According to DFT-PBEsol, Cd3MgSSe3 in P3m1 (remark: without LO-TO splitting) has a top optical phonon of 294 cm⁻¹.